Simulation summary

compound & space group & case & expt. & method & work function [eV] \\
\hline
(110)-oriented orthorhombic RhPrGe$_2$ surface & Cmcm & - & - & r²SCAN & 3.28 \\
Ti8Ga5C4 & P-6m2 & (0001) surface & - & r²SCAN & 4.49 \\
MgHf12N6S12 & P-31m & (0001) surface & - & r²SCAN & 3.51 \\
(021)-oriented orthorhombic ZrHf$_2$N surface & Cmmm & - & - & r²SCAN & 3.32 \\
Fe4SiBi2 & I4/mcm & (110) surface & - & r²SCAN & 4.32 \\
(112)-oriented tetragonal TiAs$_2$ surface & I4/mcm & - & - & r²SCAN & 4.90 \\
(0001)-oriented hexagonal Tc$_3$Ge surface & P6$_3$/mmc & - & - & r²SCAN & 4.60 \\
(0001)-oriented hexagonal NbKSe$_2$ surface & P6$_3$/mmc & - & - & r2SCAN+rVV10 & 2.08 \\
(31$\bar{3}$)-oriented monoclinic Pt$_2$Pd$_5$Fe$_2$ surface & C2/m & - & - & r²SCAN & 4.99 \\
(11$\bar{2}$2)-oriented trigonal ThCa$_4$Ge$_3$ surface & P$\bar{3}$1m & - & - & r²SCAN & 3.21 \\
(111)-oriented cubic RhBa$_2$H$_6$ surface & Fm$\bar{3}$m & - & - & r²SCAN & 1.01 \\
(001)-oriented orthorhombic Au$_2$PdCs$_2$ surface & Immm & - & - & r2SCAN+rVV10 & 1.61 \\
(011)-oriented orthorhombic FeScB$_2$ surface & Pnma & - & - & r²SCAN & 2.76 \\
(10$\bar{1}$1)-oriented hexagonal Ni$_4$YB surface & P6/mmm & treated as non-magnetic & - & r²SCAN & 3.73 \\
YPd & Pm-3m & (111) surface & - & r²SCAN & 3.12 \\
(321)-oriented cubic Ni$_{12}$Si surface & Im$\bar{3}$ & - & - & r²SCAN & 4.62 \\
(011)-oriented orthorhombic SnAc$_2$O surface & Cmcm & - & - & r²SCAN & 2.98 \\
(0001)-oriented trigonal Hf$_5$N$_6$H$_2$ surface & P$\bar{3}$m1 & - & - & r²SCAN & 2.00 \\
NiAg6Al2 & I4/mmm & (110) surface, no spin & - & r²SCAN & 4.37 \\
(013)-oriented orthorhombic RuO$_2$ surface & Pnma & - & RuO2 (P42/mnm): work function 5.1 eV & r2SCAN+rVV10 & 5.84 \\
(213)-oriented tetragonal CoFe$_2$ surface & P4/mmm & - & - & r²SCAN & 4.17 \\
HfAlSi & Cmcm & (021) surface & - & r²SCAN & 4.21 \\
(001)-oriented tetragonal Ru$_3$Ge surface & P4/mmm & - & - & r²SCAN & 4.61 \\
Pd3Cu2Au4Sn & R-3m & (11-23) surface & - & r2SCAN+rVV10 & 4.88 \\